First-principles data

Crystal; Symmetry; Theory; NN Fe–Fe separation [Å]; Shortest Y–Fe bond length [Å]; Shortest Y–Mg bond length [Å]
Y12MgFe6; Im-3; r²SCAN; 2.19; 2.78; 3.52